[DFT-r2SCAN] rhombohedral Co₂Sn₃S₃ in R3̄, No. 148: E_f = -0.40 eV per atom
[DFT-r2SCAN] tetragonal Fe₅Ni₄ in I4/mmm, No. 139: E_f = -0.09 eV per atom
[DFT-PBEsol] orthorhombic TiTa₃Nb₂ in Cmmm, No. 65: E_f = 0.03 eV per atom
[r2SCAN+rVV10] Ca2GeO4 in Fd-3m: E_f = -2.71 eV per atom
[DFT-r2SCAN] Y2ScS3 in P-3m1: E_f = -2.20 eV per atom
[r2SCANh] ScTi15O32 in P-4m2: E_f = -3.32 eV per atom
[DFT-r2SCAN] monoclinic Ti₉In₃O₂ in C2/m, No. 12: E_f = -0.97 eV per atom
[DFT-r2SCAN] triclinic Ni₂Pt₃ in P1̄, No. 2: E_f = -0.09 eV per atom
[DFT-PBEsol] hexagonal Hf₂S in P6₃/mmc, No. 194: E_f = -1.11 eV per atom
[DFT-r2SCAN] trigonal Tl₂Se in P3̄m1, No. 164, no spin: E_f = -0.44 eV per atom [observed: Tl2Se (phase not stated): formation enthalpy -94.1 kJ/mol (298.15 K)]
[HSE06+D3] monoclinic SiAs₄Se₈ in C2, No. 5: E_f = -0.14 eV per atom
[DFT-PBEsol] tetragonal MgAl₂GeN₄ in I4̄2m, No. 121: E_f = -1.04 eV per atom